formula  space group  system  method  result
Zr2ZnSi  Amm2, no. 38  neutral missing Zr atom (next to 3 Si and 4 Zn), 28-atom cell  N12  density of states within about 0.4 eV of the Fermi level 0.718 states/eV per atom
ZrSeTe  -  neutral missing Te atom in a sheet, 36-atom cell  LDA  work function 5.0 eV